DFT results

Sc2Ge (P-62m); DFT (r2SCAN); volume 20.8 Å³/atom
LuYMgSnO6 (R3); DFT (r2SCAN); volume 12.4 Å³/atom
Ca15CrMn2Bi6N6 (P4/mmm); r2SCAN+rVV10; volume 21.7 Å³/atom
Ca4Cu2ZnSn5 (Pm); DFT (r2SCAN); shear modulus 26 GPa; Young's modulus 67 GPa
Nb2SeS2 (P6_322); r2SCAN+rVV10; volume 19.1 Å³/atom
Mg2CoSe3 (Cmc2_1); DFT (r2SCAN); calculated band gap 1.77 eV
Ta4CrSi3 (I4/mcm), (101) surface; DFT (r2SCAN); surface energy 2.81 J/m2
SiB2CS2 (P3m1); diffusion Monte Carlo on cohesion (with LDA's fixed nodes); cohesive energy by diffusion Monte Carlo 5.50 eV per atom
Y4O5 (Pbca); r2SCAN+rVV10; volume 16.7 Å³/atom
CaYNiF7 (P2_1); r2SCAN+U; density 4.21 g/cm³; energy above competing phases 36 meV/atom
SrMgZr3CN4 (R3m); DFT (r2SCAN); density 5.79 g/cm³; energy above competing phases 48 meV/atom; cohesive energy 6.17 eV/atom
Cr5C2Se (R-3m); DFT (r2SCAN); largest atomic moment 3.67 μB; magnetisation 0.00 T; size of the spin polarisation at Fermi level 0.00 %